First-principles data

| Crystal | Symmetry | Method | Remark | Result |
|---|---|---|---|---|
| GaWMoO6 | Pc | r2SCAN+U and HSE06 | signs depend on the cell's orientation | piezoelectric stress coefficient (e31) 0.09 C/m²; piezoelectric stress coefficient (e32) 0.10 C/m²; piezoelectric stress coefficient (e33) -0.09 C/m²; piezoelectric stress coefficient (e35) -0.18 C/m² |
| Y2Ag2Te3S | Cm | r2SCAN+rVV10 and r2SCAN | signs depend on the cell's orientation | piezoelectric stress coefficient (e31) 0.28 C/m²; piezoelectric stress coefficient (e32) -0.44 C/m²; piezoelectric stress coefficient (e33) -0.11 C/m²; piezoelectric stress coefficient (e35) -0.07 C/m² |
| FeIn2TeSe3 | P1 | r2SCAN+rVV10 and PBEsol+U | signs depend on the cell's orientation | piezoelectric stress coefficient (e31) -0.02 C/m²; piezoelectric stress coefficient (e32) 0.02 C/m²; piezoelectric stress coefficient (e33) 0.01 C/m²; piezoelectric stress coefficient (e34) -0.02 C/m²; piezoelectric stress coefficient (e35) -0.03 C/m²; piezoelectric stress coefficient (e36) 0.19 C/m² |
| TiV2O6 | Cm | r2SCAN+U and HSE06 | signs depend on the cell's orientation | piezoelectric stress coefficient (e11) 0.82 C/m²; piezoelectric stress coefficient (e12) -1.44 C/m²; piezoelectric stress coefficient (e13) 1.36 C/m²; piezoelectric stress coefficient (e15) -1.00 C/m²; piezoelectric stress coefficient (e24) 0.27 C/m²; piezoelectric stress coefficient (e26) -0.27 C/m² |